DFT results

compound & space group & case & functional & remark & result \\
\hline
SnHgRb$_{2}$Te$_{4}$ & I$\bar{4}$2m, no. 121 & - & HSE06 & - & computed least direct gap 1.68 eV \\
Hf$_{3}$Si$_{2}$ (211) surface & P4/mbm, no. 127 & - & r2SCAN+rVV10 & - & work function 3.93 eV \\
Ba$_{5}$Sb$_{3}$ & P6$_{3}$/mcm, no. 193 & spin-paired calculation & r²SCAN & - & energy of formation -1.23 eV per atom \\
Sr2GaSbO6 & R-3 & - & r²SCAN & - & energy of formation -2.47 eV per atom \\
Ca$_{3}$NF$_{3}$ & Pm$\bar{3}$m, no. 221 & - & r2SCAN+rVV10 & - & net moment 0.00 μB per atom \\
K$_{2}$Sb$_{4}$S$_{7}$ & C2/c, no. 15 & - & r2SCAN+rVV10 & - & bulk modulus 23 GPa \\
Ra3CdO4 & R-3c & (01-15) surface & r²SCAN & perhaps lowered by a distortion & surface energy 0.51 J/m² \\
Hf3TiC4 & Pm-3m & - & r²SCAN & - & net moment 0.00 μB per atom \\